Calculated properties

monoclinic Sn5PbS6 in C2/m | DFT (PBEsol) | formation energy -0.47 eV/atom
trigonal VMnInF6 in P312, neutral native Mn interstitial (Mn_i), simulation box of 27 atoms | r2SCAN meta-GGA | greatest distance moved by any host atom 0.385 Å
ZnCd5S2SeTe3 in Cm | OFR2 | m_h* (harmonic average over directions) 0.210 m_e | alloy formation enthalpy from the Cm parent compounds Cd6S2SeTe3 and Zn6S2SeTe3 7.460 meV atom⁻¹
tetragonal Sn2Ni4Ca in I4/mcm, (101)-oriented surface, film thickness 8.1 Å | r2SCAN+rVV10+SOC | E_vac − E_F 4.02 eV